Calculated properties

1. [ScCl2(H2O)5]⁺ dissolved in water, pentagonal bipyramidal, singlet: ωB97M-V/SMD//B3LYP-D4 with no outer waters Sc partial atomic charge (IAO) 1.23 e, IAO charge per coordinated Cl (avg.) -0.55 e, average net charge per water ligand from IAO population analysis 0.17 e, IAO charge on the most positive H 0.443 e